Calculated properties

Fe5Ga (100) surface (C2/m, #12), 3.4 Å thin film
functional: HSE06
calculated band gap: 0.00 eV

Y2TeS (P63/mmc)
functional: vdW-DF2
calculated band gap: 0.00 eV

Sr2Rh (311) surface (Fm-3m, #225), 10.9 Å thin film
functional: HSE06
calculated band gap: 0.00 eV

Ca5S4Se (110) surface (C2/m, #12), 7.6 Å thin film
functional: HSE06
calculated band gap: 2.99 eV

CaNiAsN (P4/nmm), (100) surface, 7.3 Å film
functional: r2SCAN+rVV10
calculated band gap: 0.00 eV

YZn2Ga2 (100) surface (I4/mmm, #139), 6.1 Å thin film
functional: r²SCAN
calculated band gap: 0.00 eV

Tl2HfSe3 (010) surface (P2_1/m, #11), 5.9 Å thin film
functional: EV93
calculated band gap: 1.72 eV

HfZr2Co3 (10-10) surface (P-3m1, #164), 11.5 Å thin film
functional: HSE06
calculated band gap: 0.00 eV

Ba3Al2GeSi, (100)-oriented film, thickness: approx. 11 Å, indexing: ordered cell, substitution: Zn for outermost Al
functional: HSE06
calculated band gap: 0.00 eV

Pb3SnTeSSe2 (C2/m, #12)
functional: HSE06
calculated band gap: 0.57 eV

Sc6Zn5Sn (010) surface (Cmmm, #65), 21.3 Å thin film
functional: HSE06
calculated band gap: 0.00 eV

NaCuP6O16 (C2/m, #12)
functional: GGA-PBEsol
calculated band gap: 2.09 eV